[r²SCAN+rVV10] α-cristobalite SiO2(101) with 4.9 single silanols per nm², gain peak (mostly the O-H stretch of OH bonded to Hf; the lower in wavenumber of 2 such) in the infrared difference spectrum (after less before, reacting groups only, field normal to the surface, 20 cm-1 line width) of the step Hf-O-H* + SiCl4 → Hf-O-SiCl3* + HCl (earlier: HfCl4 binds at O-H and loses Cl as HCl, then H2O replaces the grafted group's Cl with OH, releasing HCl (three times)), 1.6 nm² cell (remark: such values missed their lab check in r2SCAN+rVV10; the product may have lower forms): harmonic vibrational wavenumber ν̃ = 3819 cm^-1
[r²SCAN+rVV10] Si(001)-2×1 with adsorbed H on all spectator sites, band of the Ge-Si stretch of SiH3 bonded to Ge (2 modes per cell) at the reacting site after the step Si2H6(g) → SiH3* + SiH3* (at neighbouring atoms of two dimers in one row (bare Ge and bare Ge)), lateral cell size 2.4 nm² (remark: the product may have lower forms): intensity-weighted harmonic frequency ΣI_iω_i/ΣI_i = 349 cm^-1, harmonic frequency with H replaced by D = 337 cm^-1
[r2SCAN] hafnon (hafnium silicate), P-H pair (P_Si–H_i), charge 0, Cs symmetry, local vibrational mode: the 2nd highest of 6, a bend or wag of H across its bond to P: ω_harm = 1534 cm^-1, harmonic vibrational frequency with ¹⁸O substituted for ¹⁶O at an O site 1.63 Å from the defect P atom = 1532 cm^-1
[r2SCAN] bixbyite indium(III) oxide, C-Ge pair (CO–GeIn), charge +3, C1 symmetry, local vibrational mode: the highest of 4, mainly a stretch of O-C (remark: its lab check passed, but had no case like this): ω_harm = 1390 cm^-1, harmonic LVM frequency (defect carbon as ¹³C instead of ¹²C) = 1354 cm^-1, harmonic vibrational frequency with ¹⁸O substituted for ¹⁶O at an O site 1.28 Å from the defect C atom = 1366 cm^-1
[HSE06 at r²SCAN's lattice] 4H-SiC (P63mc), B on Si's site next to interstitial F, 4H polytype, charge 0, Cs symmetry, local vibrational mode: the highest of 4 (remark: the structure may be metastable in r2SCAN; may lie within the host's longitudinal optical band): ω_harm = 981 cm^-1
[HSE06 at r²SCAN's lattice] HfZrO4 (HZO) (Pc), Y-H pair (Y_Zr–H_i), polar orthorhombic phase, Hf and Zr in alternate (001) planes, charge -2, C1 symmetry, local vibrational mode: the 3rd highest of 3: vibrational wavenumber in the harmonic approximation using a cell with 96 sites and a single k point = 1112 cm^-1
[rev-vdW-DF2] β-Si3N4(0001) (NH2: 6.0 nm⁻², NH: 6.0 nm⁻²), band of the C-H stretch of CH3 bonded to N (the higher in wavenumber of 2 such; 2 modes per cell) at the reacting site after the step N-H* + SiMe2(NMe2)2 → N-SiMe2(NMe2)* + HNMe2, lateral cell size 1.5 nm² (remark: such values missed their lab check in r2SCAN+rVV10; the product may have lower forms): intensity-weighted harmonic frequency ΣI_iω_i/ΣI_i = 2903 cm^-1
[r2SCAN] m-zirconium dioxide, H-H pair (H_i–H_i), charge 0, C1 symmetry, local vibrational mode: the 4th highest of 4, mainly a rattling of the whole H2 molecule: ω_harm = 952 cm^-1
[r²SCAN+rVV10] AlN(10-10) with NH2 and H coadsorbed one per site on all first-layer Al and N atoms respectively, gain peak (mostly the N-H stretch of weakly hydrogen-bonded NH bonded to three Al) in the infrared difference spectrum (after less before, reacting groups only, field normal to the surface, 20 cm-1 line width) of the step N-H* + SiMe3(NMe2) → N-SiMe3* + HNMe2, lateral cell size 0.9 nm² (remark: the product may have lower forms): harmonic vibrational wavenumber ν̃ = 3382 cm^-1
[RPBE at r²SCAN's lattice] monoclinic hafnia (P2_1/c), Zr-H pair (Zr_Hf–H_i), charge -1, C1 symmetry, local vibrational mode: the 2nd highest of 3: ω_harm = 1370 cm^-1
[PBEsol at r²SCAN's lattice] cubic yttria, Al-Si pair (AlY–SiY), charge -1, C1 symmetry, local vibrational mode: the 2nd highest of 5 found about its light atoms (remark: its lab check passed, but had no case like this; the structure may be metastable in r2SCAN): ω_harm = 649 cm^-1
[r²SCAN+rVV10] uncovered (0001) face of ruthenium, band of the bend of CH bonded to two C and Ru (mixed with the bend of NH bonded to C and Ru; C-C stretch of CH bonded to two C and Ru; the 7th highest in wavenumber of 7 such; 5 modes per cell) at the reacting site after the step aniline → NHPh* + H* (aniline dissociates at a bond to H), lateral cell size 1.0 nm² (remark: such values missed their lab check in r2SCAN+rVV10; the product may have lower forms): intensity-weighted harmonic frequency ΣI_iω_i/ΣI_i = 789 cm^-1, harmonic frequency with H replaced by D = 639 cm^-1
[rev-vdW-DF2] hydroxylated α-Al2O3(0001) (15.3 bridging OH/nm²), band of the C-C stretch of CH bonded to two C (mixed with the antisymmetric deformation of CH3 bonded to C; the lower in wavenumber of 2 such; one mode per cell) at the reacting site after the step O-H* + Hf(MeCp)2Me(OMe) → O-Hf(MeCp)2(OMe)* + CH4, lateral cell size 1.4 nm² (remark: such values missed their lab check in r2SCAN+rVV10; the product may have lower forms): harmonic vibrational wavenumber ν̃ = 1414 cm^-1
[PBEsol] h-boron nitride (P6_3/mmc), H-H pair (H_i–H_i), at the measured lattice, charge 0, nearly C2h symmetry, local vibrational mode: the only one, mainly a stretch of H-H: ω_harm = 4193 cm^-1
[r²SCAN+rVV10] ZB ZnS(110) at a coverage of 1 H2S per top-layer Zn (2/3 as H2S*, 1/3 as SH* + H*), band of the S-H stretch of SH bonded to Zn (mixed with the S-H stretch of SH2 bonded to Zn; the higher in wavenumber of 2 such; one mode per cell), lateral cell size 1.2 nm²: harmonic vibrational wavenumber ν̃ = 2644 cm^-1, ν_anh (Morse estimate) = 2538 cm^-1, harmonic frequency with H replaced by D = 1898 cm^-1
[PBEsol at r²SCAN's lattice] wurtzite gallium nitride (P6_3mc), Ge-Li pair (GeGa–LiGa), charge -1, Cs symmetry, local vibrational mode: the 2nd highest of 8, mostly of atoms other than the defect's Li (remark: may lie within the host's longitudinal optical band): ω_harm = 733 cm^-1
[rev-vdW-DF2] bare germanium (001) surface with a 2×1 reconstruction, band of the Ge-Si stretch of SiH2 bonded to Ge and Si (one mode per cell) at the reacting site after the step Si2H6(g) → Si2H5* + H* (at neighbouring atoms of two dimers in one row (bare Ge and bare Ge)), lateral cell size 2.6 nm² (remark: the product may have lower forms): harmonic vibrational wavenumber ν̃ = 316 cm^-1
[PBEsol] uncovered (111) face of copper, band of the skeletal bend at CH bonded to two C (mixed with the bend of CH bonded to two C and Cu; C-C stretch of CH bonded to two C; the 2nd highest in wavenumber of 5 such; one mode per cell) at the reacting site after the step aniline → NHPh* + H* (aniline dissociates at a bond to H), lateral cell size 0.9 nm² (remark: such values missed their lab check in r2SCAN+rVV10; the product may have lower forms): harmonic vibrational wavenumber ν̃ = 806 cm^-1
[PBEsol] TiN(111), with a full layer of O in the places of the next N, band of the antisymmetric Ti-O stretch of O bonded to three Ti (22 modes per cell), lateral cell size 0.9 nm² (remark: such values missed their lab check in r2SCAN+rVV10; an idealized termination; less sure, as it couples to atoms that were held): intensity-weighted harmonic frequency ΣI_iω_i/ΣI_i = 403 cm^-1
[r2SCAN] InGaZnO4 (IGZO) (P2/m), vacancy-H pair (V_Ga–H_i), Ga and Zn ordered in rows, charge -2, Cs symmetry, local vibrational mode: the 3rd highest of 3, a bend or wag of H across its bond to O: ω_harm = 820 cm^-1, harmonic vibrational frequency with ¹⁸O substituted for ¹⁶O at an O site 0.98 Å from the defect H atom = 816 cm^-1
[PBEsol] clean AlAs(110), band of the rock of CH3 bonded to C (mixed with the C-C stretch of CH3 bonded to C; the 3rd highest in wavenumber of 3 such; 3 modes per cell) at the reacting site after the step AsH2C(CH3)3(g) → AsHC(CH3)3* + H* (at two bonded surface atoms (bare Al and bare As)), lateral cell size 1.4 nm² (remark: the product may have lower forms): intensity-weighted harmonic frequency ΣI_iω_i/ΣI_i = 916 cm^-1
[ωB97X-D3(BJ)] gaseous Ir(NO)⁻, doublet, anion of: nitrosyliridium: mode 1 harmonic frequency (3 modes sorted low to high) = 278 cm^-1, mode 2 harmonic frequency (3 modes sorted low to high) = 714 cm^-1, mode 3 harmonic frequency (3 modes sorted low to high) = 1694 cm^-1
[ωB97X-D3(BJ)] gaseous Sb(OH)⁻, doublet, anion of: hydroxoantimony: mode 1 harmonic frequency (3 modes sorted low to high) = 516 cm^-1, mode 2 harmonic frequency (3 modes sorted low to high) = 863 cm^-1, mode 3 harmonic frequency (3 modes sorted low to high) = 3908 cm^-1
[ωB97X-D3(BJ)] gaseous Ga(OH), name: hydroxogallium: mode 1 harmonic frequency (3 modes sorted low to high) = 445 cm^-1, mode 2 harmonic frequency (3 modes sorted low to high) = 647 cm^-1, mode 3 harmonic frequency (3 modes sorted low to high) = 3924 cm^-1
[ωB97X-D3(BJ)] gaseous RuOCl2, name: dichlorooxoruthenium (remark: a ground state's spin is unsure): mode 1 harmonic frequency (6 modes sorted low to high) = 110 cm^-1, mode 2 harmonic frequency (6 modes sorted low to high) = 151 cm^-1, mode 3 harmonic frequency (6 modes sorted low to high) = 198 cm^-1, mode 4 harmonic frequency (6 modes sorted low to high) = 413 cm^-1, mode 5 harmonic frequency (6 modes sorted low to high) = 435 cm^-1, mode 6 harmonic frequency (6 modes sorted low to high) = 1093 cm^-1